Simulation summary

BaZrTe6 (Amm2) by vdW-DF-C09 -> electronic density of states near the Fermi level (within about 0.2 eV) 0.401 states/eV per atom